First-principles data

## VPt4 (I4/m), (100)-oriented surface, thickness t = 9.2 Å
DFT-PBEsol results
surface energy: 2.66 J/m2

## Mg3S2Se (Immm), (100) surface, 3.7 Å film
MS-PBEl results
surface energy: 0.55 J/m2

## AgAl3 (P4/nmm), (100)-oriented surface, thickness t = 10.1 Å
DFT (LDA) results
remark: doubtful: it includes the strain energy of another functional's geometry
surface energy: 1.12 J/m2

## SrCuPtGe2 (I-4m2), (100)-oriented surface, thickness t = 8.6 Å
HISS results
remark: doubtful: it includes the strain energy of another functional's geometry
surface energy: 0.92 J/m2

## IrCo2NiGa4 (R-3m), (10-10)-oriented surface, thickness t = 3.6 Å
DFT-r2SCAN results
surface energy: 1.60 J/m2

## Hf2NiC (Cmcm), (001)-oriented surface, thickness t = 5.1 Å
vdW-DF3-opt2 results
remark: doubtful: it includes the strain energy of another functional's geometry
surface energy: 2.90 J/m2

## Ca2GeP2 (Cmc21), (100)-oriented surface, thickness t = 5.7 Å
WC results
remark: doubtful: it includes the strain energy of another functional's geometry
surface energy: 0.85 J/m2

## Sr2CdTeO6 (C2/m), (010)-oriented surface, thickness t = 8.6 Å
r2SCAN+D4 results
surface energy: 1.29 J/m2

## Hf6AlAs2 (P-62m), (10-10)-oriented surface, thickness t = 18.8 Å
DFT-PBEsol results
surface energy: 1.93 J/m2

## V2NiSi2 (C2/m), (001)-oriented surface, thickness t = 15.2 Å
HSE03 results
remark: doubtful: it includes the strain energy of another functional's geometry
surface energy: 2.68 J/m2

## LaCuGe2 (Cmcm), (001)-oriented surface, thickness t = 8.4 Å
DFT-PBEsol results
surface energy: 1.09 J/m2

## SrAuP (P-6m2), (11-20)-oriented surface, thickness t = 6.4 Å
DFT-PBEsol results
surface energy: 0.92 J/m2

## Si2C (I41/amd), (110)-oriented surface, thickness t = 4.6 Å
MACE-MPA-0 (machine-learned potential) results
surface energy: 2.01 J/m2

## BaSe2S (P-421m), (100)-oriented surface, thickness t = 10.6 Å
DFT-HSE06 results
surface energy: 0.32 J/m2

## BaSr2CrF8 (P-1), (110)-oriented surface, thickness t = 3.5 Å
MACE-MPA-0 (machine-learned potential) results
surface energy: 0.32 J/m2

## Fe4Pt2Pd3 (C2/m), (100)-oriented surface, thickness t = 8.0 Å
DFT-HSE06 results
remark: doubtful: it includes the strain energy of another functional's geometry
surface energy: 1.83 J/m2